DFT results

Task: estimate the HSE06 hybrid DFT result for AgCu3Cr8Se16 (R3m).
Answer: computed band gap 0.00 eV

Q: What does HSE06 hybrid DFT give for monoclinic Ba<sub>2</sub>SnTe<sub>5</sub> (Cm)?
A: The computed band gap is 0.00 eV.

Q: What does HSE06 hybrid DFT give for triclinic C<sub>40</sub>H<sub>28</sub>N<sub>2</sub>NiO<sub>6</sub> (P-1)?
A: The computed band gap is 2.11 eV.

Task: estimate the HSE06 hybrid DFT result for triclinic C<sub>18</sub>H<sub>12</sub>BrN<sub>5</sub>O (P-1).
Answer: computed band gap 4.12 eV

Task: estimate the HSE06 hybrid DFT result for orthorhombic Y(SeO<sub>3</sub>)Br (Pnma).
Answer: computed band gap 5.51 eV

Q: What does HSE06 hybrid DFT give for MgNbRuIn (F-43m)?
A: The computed band gap is 1.04 eV.

Task: estimate the HSE06 hybrid DFT result for tetragonal Mn<sub>2</sub>HfGe<sub>4</sub>O<sub>12</sub> (P4/nbm).
Answer: computed band gap 3.34 eV

Q: What does r2SCAN meta-GGA give for orthorhombic Li<sub>2</sub>Mg<sub>3</sub>F<sub>8</sub> (Cmce)?
A: The computed band gap is 7.93 eV.

Task: estimate the HSE06 hybrid DFT result for Ca3Sn2S7 (Pbam).
Answer: computed band gap 1.44 eV

Task: estimate the HSE06 hybrid DFT result for cubic TiRuRhGa (F-43m).
Answer: computed band gap 0.11 eV

Q: What does r2SCAN+U+rVV10 give for monoclinic KMgFe<sub>2</sub>Cl<sub>8</sub> (C2/m)?
A: The computed band gap is 0.00 eV.

Task: estimate the r2SCAN+rVV10 result for trigonal TlPmGeCl<sub>6</sub> (P-31c) (remark: 4f levels left out).
Answer: computed band gap 3.85 eV